Computed values

crystal	system	method	remark	energy of the parent bulk crystal relative to the bulk monoclinic (P21/c) phase [meV per cation]
unsupported (111) nanosheet comprising 5 cationic layers of c-ZrO2 (Fm-3m)	in-plane lattice relaxed, with areas as cut, bare, held to its symmetry	r2SCAN+rVV10	not checked against measurements	138.1
freestanding HfO2 membrane with (001) faces and 8 cation layers, derived from the tetragonal P42/nmc polymorph	indexed on a 3.6 × 3.6 × 5.2 Å cell, with 2 H2O taken up on each face per 25 Å² cell	r2SCAN+rVV10	not checked against measurements	127.8